At the r2SCAN, from the Fermi surface level, rhombohedral CdBiBa2O6 [R-3, rhombohedral] shows a mean plasma frequency of 2.50 eV. According to r2SCAN, from the Fermi surface, tetragonal Ta3TiSr4O12 [P4/mmm, tetragonal] has a mean plasma frequency of 4.15 eV. At the r2SCAN, from the Fermi surface level, orthorhombic ZrSc3N4 [Cmmm, orthorhombic] shows a mean plasma frequency of 5.07 eV. At the r2SCAN, from the Fermi surface level, monoclinic YSbTe4 [Pm, monoclinic] shows a mean plasma frequency of 4.73 eV. At the PBEsol, from the Fermi surface level, GaTi2N MAX phase shows a mean plasma frequency of 3.64 eV. According to r2SCAN, from the Fermi surface, tetragonal ZrHf2LiN4 [P4/mmm, tetragonal] has a mean plasma frequency of 5.22 eV. At the r2SCAN, from the Fermi surface level, L12 Ag3Mg shows a mean plasma frequency of 8.84 eV. At the r2SCAN, from the Fermi surface level, rhombohedral ZrB [R-3m, rhombohedral] shows a mean plasma frequency of 3.73 eV. According to r2SCAN, from the Fermi surface, tetragonal HfKSb [P4/nmm, tetragonal] has a mean plasma frequency of 1.60 eV. At the r2SCAN, from the Fermi surface level, hexagonal Nb3S4 [P63/m, hexagonal] shows a mean plasma frequency of 1.72 eV. According to r2SCAN, from the Fermi surface, monoclinic RuTa2CsTe2Se [P21/m, monoclinic] has a mean plasma frequency of 1.49 eV. According to r2SCAN+rVV10, from the Fermi surface, rhombohedral HgBSe [R-3m, rhombohedral] has a mean plasma frequency of 1.47 eV. According to r2SCAN, from the Fermi surface, rhombohedral InAu3Ag2 [R32, rhombohedral] has a mean plasma frequency of 7.45 eV. At the r2SCAN+rVV10, from the Fermi surface level, tetragonal Cd2Hg [I4/mmm, tetragonal] shows a mean plasma frequency of 8.02 eV. At the r2SCAN, from the Fermi surface level, orthorhombic NiScHo [Pnma, orthorhombic] shows a mean plasma frequency of 2.45 eV. At the r2SCAN+rVV10, from the Fermi surface level, monoclinic Sb3O5F4 [C2/c, monoclinic] shows a mean plasma frequency of 2.25 eV. At the r2SCAN+rVV10, from the Fermi surface level, Y3Te2Se2 [Cmmm] shows a mean plasma frequency of 3.32 eV. According to r2SCAN, from the Fermi surface, cubic Ni16Ti6Si7 [Fm-3m, cubic] has a mean plasma frequency of 1.87 eV. At the r2SCAN, from the Fermi surface level, monoclinic Na7CN2 [C2/m, monoclinic] shows a mean plasma frequency of 3.88 eV. At the r2SCAN, from the Fermi surface level, tetragonal BiPd2Y5 [I4/mcm, tetragonal] shows a mean plasma frequency of 1.85 eV. According to r2SCAN+rVV10, from the Fermi surface, cubic Sr2BaCs [Fm-3m, cubic] has a mean plasma frequency of 1.60 eV. At the r2SCAN, from the Fermi surface level, rhombohedral TaMgC2 [R-3m, rhombohedral] shows a mean plasma frequency of 5.17 eV. At the r2SCAN, from the Fermi surface level, hexagonal Zr5Sc4 [P-6m2, hexagonal] shows a mean plasma frequency of 2.28 eV. At the r2SCAN, from the Fermi surface level, hexagonal GaZr2N [P63/mmc, hexagonal] shows a mean plasma frequency of 3.93 eV.